DFT results

## monoclinic La2OSe2 (No. 14), (001)-plane biaxial strain: +0.8%
DFT-PBEsol results
E_strain: 1.120 meV per atom
half-trace of the in-plane stress tensor (compression negative): 0.980 GPa

## tetragonal AlCuGeSe4 (No. 82), (100)-plane biaxial strain: +1%
PET-MAD-S 1.6 (machine-learned potential) results
E_strain: 0.966 meV per atom
half-trace of the in-plane stress tensor (compression negative): 0.651 GPa